{"formula": "rhombohedral VTaLiNaO6", "sg": "R3, rhombohedral", "xc": "PET-MAD-S 1.6 (machine-learned potential)", "shear modulus (Hill average) [GPa]": 45.15, "Young's modulus (Hill average) [GPa]": 120.5, "elastic constant C11 [GPa]": 213.7, "elastic constant C12 [GPa]": 82.22, "elastic constant C13 [GPa]": 70.64, "elastic constant C33 [GPa]": 217.8}
{"formula": "AgAu", "sg": "P4/mmm", "xc": "EAM (force field)", "shear modulus (Hill average) [GPa]": 34.50, "Young's modulus (Hill average) [GPa]": 95.49, "energy of mixing from Au and Ag in the Fm-3m structure [meV/atom]": 1.003}